First-principles data

DFT-r2SCAN predicts that KHF2 (potassium bifluoride) (#140) (uniaxially strained by +1.5% along [100], zero transverse strain) (remark: doubtful) has a hole eff. mass (directional harmonic avg.) of 4.757 mₑ.

DFT-PBE gives Cu3CTe (Pmmm) a cell volume per atom of 15.7 Å³ per atom.

PBE+D3(BJ) gives LaCuOS (lanthanum copper oxysulfide) (#129) a calculated band gap Eg of 1.82 eV. Experiment gives LaCuOS (P4/nmm) a band gap of 3.1 eV (ZrCuSiAs type, direct).

DFT-PBE gives wurtzite CdS (P63mc) (-1.5% biaxial strain in the (0001) plane) (remark: doubtful) an orientationally averaged electronic relative permittivity εr,∞ of 6.183 and a polarization-averaged long-wavelength refractive index of 2.486. In experiments on unstrained CdS (P63mc), the refractive index is 2.6 (single crystal, at luminescence light). In experiments on unstrained CdS (wurtzite, P63mc), the electronic permittivity is 5.2 (298 K).